* SrAlRuO6 (P312): r2SCAN meta-GGA (remark: may be too low, without LO-TO splitting) highest phonon frequency ω_max 748 cm-1
* CuCaSF (No. 129): r2SCAN meta-GGA highest phonon frequency ω_max 453 cm-1, frequency of the highest longitudinal optical (LO) mode at the Γ point 453 cm-1, mean vibrational frequency 203 cm-1, Debye temp. (from avg. phonon frequency) 389 K, widest gap in the phonon density of states 0 cm-1, E_ZPE 37.7 meV per atom
* B1 indium nitride: r2SCAN meta-GGA highest phonon frequency ω_max 568 cm-1, frequency of the highest longitudinal optical (LO) mode at the Γ point 556 cm-1, mean vibrational frequency 281 cm-1, Debye temp. (from avg. phonon frequency) 539 K, widest gap in the phonon density of states 0 cm-1, E_ZPE 52.2 meV per atom [experiment: InN (P63mc): Debye temperature 660 K (298 K); InN (wurtzite, P63mc): zone-centre LO phonon 596 cm⁻¹ (A1)]
* Pb2CdO2Cl2 (C2/m): r²SCAN+rVV10 highest phonon frequency ω_max 522 cm-1, frequency of the highest longitudinal optical (LO) mode at the Γ point 522 cm-1, mean vibrational frequency 186 cm-1, Debye temp. (from avg. phonon frequency) 357 K, widest gap in the phonon density of states 80 cm-1, E_ZPE 34.6 meV per atom
* FeTa2S6 (Cm): r²SCAN+rVV10 highest phonon frequency ω_max 414 cm-1, mean vibrational frequency 266 cm-1, Debye temp. (from avg. phonon frequency) 510 K, widest gap in the phonon density of states 41 cm-1, E_ZPE 49.5 meV per atom, specific heat at constant volume at 298 K 0.316 J/g·K
* Ti2MgO4 (No. 74): r²SCAN+U highest phonon frequency ω_max 776 cm-1, frequency of the highest longitudinal optical (LO) mode at the Γ point 776 cm-1, mean vibrational frequency 372 cm-1, Debye temp. (from avg. phonon frequency) 714 K, widest gap in the phonon density of states 0 cm-1, E_ZPE 69.2 meV per atom
* SnInCo2O6 (No. 146): r²SCAN+U highest phonon frequency ω_max 660 cm-1, mean vibrational frequency 370 cm-1, Debye temp. (from avg. phonon frequency) 709 K, widest gap in the phonon density of states 30 cm-1, E_ZPE 68.8 meV per atom, specific heat at constant volume at 298 K 0.421 J/g·K
* CrAlGd3S7 (No. 1): r2SCAN meta-GGA highest phonon frequency ω_max 491 cm-1, frequency of the highest longitudinal optical (LO) mode at the Γ point 489 cm-1, mean vibrational frequency 207 cm-1, Debye temp. (from avg. phonon frequency) 397 K, widest gap in the phonon density of states 65 cm-1, E_ZPE 38.5 meV per atom